DFT results

r2SCAN meta-GGA gives trigonal Cu2AuSn2 [No. 156] (at 3 gigapascals) a lowest ω_opt(Γ) (< 0 if imaginary) of 42.88 1/cm. r2SCAN meta-GGA gives cubic Ta2WMo [No. 225] (remark: without LO-TO splitting) a top zone-centre optical mode of 220 1/cm. PET-OMAD-S (machine-learned potential) gives ScRhCu4 [F-43m] an atomic volume of 12.9 Å^3/atom. BEEF-vdW gives cubic Zr3Sb [No. 221] (using the Ti3Sb cell parameters) a theoretical Eg of 0.00 eV. DFT-LDA predicts that monoclinic Ba2GeSe4 [No. 11] (remark: doubtful: it includes the strain energy of another functional's geometry) has a formation energy from the elements of -1.36 eV/atom. HISS gives Mg3VO4 [P2/c] an atomic volume of 9.4 Å^3/atom. DFT (PBEsol) predicts that hexagonal tungsten monohydride (WH) [No. 194] (ε_biax = -4.5% in the (0001) plane, all other strains zero) (remark: without LO-TO splitting) has a top zone-centre optical mode of 1222 1/cm. r2SCAN meta-GGA predicts that rhombohedral Sb6GaP3As4 [No. 160] (using the In6GaP3As4 cell parameters) has a mean nearest-neighbour (NN) spacing of 2.679 angstrom and a mean Sb-site bond distance (CN = 4) of 2.758 angstrom.